Q: What does r2SCAN give for Ag2HgGeS4 (I-42m) (-1% biaxial strain in the (001) plane) (remark: without LO-TO splitting)?
A: The top optical phonon is 376 cm⁻¹.

Q: What does LDA give for LiMgIrSn (#216) (remark: without LO-TO splitting)?
A: The top optical phonon is 370 cm⁻¹.